Calculated properties

Q: What does HSE06 give for CrRhBr6 (C2)?
A: The theoretical bandgap energy is 2.7 eV.

Task: estimate the HSE06 result for WSb3(PO4)6 (R3).
Answer: theoretical bandgap energy 1.1 eV